DFT results

| compound | symmetry | functional | remark | energy of formation [eV/atom] |
|---|---|---|---|---|
| InGa6P4As3 | R3m, rhombohedral | DFT-HSE06 | doubtful: it includes the strain energy of another functional's geometry | -0.45 |
| Li3RhO4 | I4/mmm, tetragonal | MACE-MPA-0 (machine-learned potential) | - | -1.26 |
| NaScSSe | R3m, rhombohedral | DFT-HSE06 | doubtful: it includes the strain energy of another functional's geometry | -1.86 |
| Hf2Ti2BiSb | I4mm, tetragonal | N12 | - | -0.44 |
| Cs2LiMnH6 | P-3m1, trigonal | r2SCAN+rVV10 | - | -0.33 |
| Y3As2Bi | P-3m1, trigonal | DFT-PBEsol | - | -1.36 |
| Y3CoC4 | C2/m, monoclinic | r2SCAN+rVV10 | - | -0.41 |
| lead orthogermanate (Pb2GeO4) | I4/mmm, tetragonal | DFT-HSE06 | - | -1.26 |